Simulation summary

[r²SCAN ΔSCF on r²SCAN+rVV10 geometries] Ru(0001), with a quarter layer of O in hcp hollows (2×2), C atom (bonded to 3 H and Si; one of 2 alike) of intact adsorbed SiMe2(NMe2)2, coverage 0.99 per nm² (remark: not checked against measurements): initial-state part of the C 1s shift (relative to C bonded to 3 H and Si in gaseous SiMe2(NMe2)2, after adding the adsorbate-free surface's work function) = 1.50 eV